Ba2CoSi2O7 (P-421m)
functional: r2SCANh
magnetic moment: 0.0 μ_B/atom

β-PbO
functional: G0W0 with spin-orbit coupling
theoretical band-gap energy: 3.0 eV
measured: band gap 2.8 eV (massicot (β), approximate value)

CuCd2AlSeS3 (Cm)
functional: DD-r2SCANH with spin-orbit coupling
bandgap difference (lowest direct − fundamental, DD-r2SCANH): 0.00 eV

cubic ordered In$_{0.75}$Ga$_{1.25}$O$_3$ (Ia-3d)
functional: HSE06 hybrid DFT
theoretical E$_g$^dir: 3.39 eV
theoretical SOC-corrected band gap: 3.39 eV

monoclinic Zn$_8$MoTe$_7$O$_{32}$ (C2), (010) facet
functional: r2SCAN meta-GGA
surface formation energy: 0.7 J/m2

orthorhombic Rb$_2$RuO$_4$ (Pnma)
functional: r2SCAN meta-GGA
magnetic moment: 0.0 μ_B/atom

ZnTiTa2O8 (P2)
functional: r2SCAN meta-GGA
elastic shear modulus: 77 GPa
Young's modulus: 203 GPa

tetragonal ScIrIn$_5$ (P4/mmm)
functional: r2SCAN meta-GGA
theoretical band-gap energy: 0.0 eV